Simulation summary

DFT-r2SCAN gives an O atom (bonded to 2 Ga and 1 Zn; 2.92 Å from the defect) at an O vacancy holding one H (charge +1; as H on metal; the missing O was bonded to 2 In and 1 Ga; nearest metals Ga at 1.8 Å, In at 2.3 Å, In at 2.4 Å, Ga at 3.3 Å and Zn at 3.4 Å) in low-density a-InGaZnO4 model with ρ = 4.75 g·cm⁻³ (remark: such values missed their lab check; a learned potential made the glass) a quadrupole coupling C_Q of ¹⁷O of 5.69 MHz and a field-gradient asymmetry η of 0.59.